Calculations on monoclinic TiSiN2O (No. 4) with MACE-MPA-0 (machine-learned potential) yield a bulk modulus of 68 GPa. Calculations on orthorhombic CoNiPtSi6 (No. 44) with DFT (PBEsol) yield a formation energy of -0.52 eV per atom. Calculations on monoclinic MoRu2IrO8 (No. 6) with r2SCAN meta-GGA (remark: doubtful: two programs disagree under PBEsol) yield an energy of mixing from Ru3IrO8 and Mo3IrO8 in the P2/m structure of -9.558 meV/atom. Calculations on a slab model of the (110) surface of HgTe (≈12-Å-thick layer) with HSE06@PBE yield an electron affinity of 4.19 eV. Calculations on the rhombohedral ordered AlP0.5Sb0.5(11-20) surface (No. 160) (film 4.1 angstroms in thickness) with DFT (PBE) yield an electron affinity of 3.66 eV. Calculations on the orthorhombic ordered Ge0.5Si0.5O2(100) surface (No. 65) (film 6.1 angstroms in thickness) with TPSS yield a computed band gap of 3.60 eV. With MACE-MPA-0 (machine-learned potential), we obtain for the cubic CsI(110) surface (No. 225) (film 11.1 angstroms in thickness) a surface energy of 0.18 J/m². With DFT (PBEsol), we obtain for a neutral vacant barium site (Va_Ba) (site 1 of 2) in orthorhombic Ba2SrTi3O9 (No. 38) (30-atom supercell) a mean outward shift of the defect site's first shell of neighbours of 0.046 Å and a largest shift of a host atom of 0.067 Å.